## clean MgO(100), surface Mg atom (bonded to 5 O, and to O of the adsorbate; 0.1 Å above the adsorbate-free surface's top heavy atom) beside intact adsorbed EtOH, adsorbate coverage of 0.71 per nm²
HSE06 ΔSCF on r²SCAN+rVV10 geometries results
Mg 2p3/2 core-level shift with respect to the substrate line: 0.60 eV